{"compound": "SrSc2O4", "space_group": "Fd-3m", "method": "DFT (r2SCAN)", "square root of the per-axis mean-square displacement (MSD) of Sr at 298 K [Å]": 0.080, "square root of the per-axis mean-square displacement (MSD) of Sc at 298 K [Å]": 0.073, "square root of the per-axis mean-square displacement (MSD) of O at 298 K [Å]": 0.084}
{"compound": "CaV₂O₅", "space_group": "Pmmn", "method": "r2SCAN+U", "square root of the per-axis mean-square displacement (MSD) of Ca at 298 K [Å]": 0.084, "square root of the per-axis mean-square displacement (MSD) of V at 298 K [Å]": 0.067, "square root of the per-axis mean-square displacement (MSD) of O at 298 K [Å]": 0.089}
{"compound": "NdOsSi₃", "space_group": "I4mm", "method": "DFT (r2SCAN)", "square root of the per-axis mean-square displacement (MSD) of Nd at 298 K [Å]": 0.073, "square root of the per-axis mean-square displacement (MSD) of Os at 298 K [Å]": 0.058, "square root of the per-axis mean-square displacement (MSD) of Si at 298 K [Å]": 0.088}
{"compound": "MoTeO₆", "space_group": "R3̄", "method": "DFT (r2SCAN)", "square root of the per-axis mean-square displacement (MSD) of Mo at 298 K [Å]": 0.054, "square root of the per-axis mean-square displacement (MSD) of Te at 298 K [Å]": 0.053, "square root of the per-axis mean-square displacement (MSD) of O at 298 K [Å]": 0.078}
{"compound": "C4H6CdO2S4", "space_group": "C2/c", "method": "r2SCAN+rVV10", "square root of the per-axis mean-square displacement (MSD) of Cd at 298 K [Å]": 0.168, "square root of the per-axis mean-square displacement (MSD) of H at 298 K [Å]": 0.243, "square root of the per-axis mean-square displacement (MSD) of C at 298 K [Å]": 0.149, "square root of the per-axis mean-square displacement (MSD) of O at 298 K [Å]": 0.152, "square root of the per-axis mean-square displacement (MSD) of S at 298 K [Å]": 0.145}
{"compound": "RbZn₂(HPO₄)(PO₄)", "space_group": "P1̄", "method": "DFT (r2SCAN)", "square root of the per-axis mean-square displacement (MSD) of Rb at 298 K [Å]": 0.148, "square root of the per-axis mean-square displacement (MSD) of Zn at 298 K [Å]": 0.114, "square root of the per-axis mean-square displacement (MSD) of H at 298 K [Å]": 0.167, "square root of the per-axis mean-square displacement (MSD) of P at 298 K [Å]": 0.108, "square root of the per-axis mean-square displacement (MSD) of O at 298 K [Å]": 0.142}
{"compound": "BaNb₂O₃(PO₄)₂", "space_group": "R3̄c", "method": "DFT (r2SCAN)", "square root of the per-axis mean-square displacement (MSD) of Ba at 298 K [Å]": 0.107, "square root of the per-axis mean-square displacement (MSD) of Nb at 298 K [Å]": 0.073, "square root of the per-axis mean-square displacement (MSD) of P at 298 K [Å]": 0.072, "square root of the per-axis mean-square displacement (MSD) of O at 298 K [Å]": 0.100}
{"compound": "Dy2Be2GeO7", "space_group": "P-421m", "method": "DFT (r2SCAN)", "square root of the per-axis mean-square displacement (MSD) of Dy at 298 K [Å]": 0.064, "square root of the per-axis mean-square displacement (MSD) of Be at 298 K [Å]": 0.070, "square root of the per-axis mean-square displacement (MSD) of Ge at 298 K [Å]": 0.056, "square root of the per-axis mean-square displacement (MSD) of O at 298 K [Å]": 0.074}